Computed values

formula, case, theory, result
the reactant complex of the gas-phase reaction CoCp(CO)2 + Si(OCH3)(OSiH3)3 → Co(CH3O)(CO)2 + Si(OSiH3)3(cyclo[CHCHCHCHCH]), singlet; second reactant: a molecular model of a methoxy group; surface modeled: silica, ωB97X-D3(BJ), Co-C distance (bond that the reaction breaks) 2.06 Å; Co-C Mayer bond order (bond that the reaction breaks) 2.11; Si-O distance (bond that the reaction breaks) 1.62 Å; Si-O Mayer bond order (bond that the reaction breaks) 1.24; Co-O distance (bond that the reaction forms) 3.72 Å; Co-O Mayer bond order (bond that the reaction forms) 0.00
the transition state of the gas-phase protolysis Co(EtCp)2 + HI → Co(EtCp)I + EtCpH, quartet path; EtCpH: 1-ethylcyclopentadiene, ωB97X-D3(BJ), Co-C distance (breaking bond) 2.17 Å; Co-C Mayer bond order (breaking bond) 1.24; H-I distance (breaking bond) 1.67 Å; H-I Mayer bond order (breaking bond) 0.79; Co-I distance (forming bond) 3.24 Å; Co-I Mayer bond order (forming bond) 0.20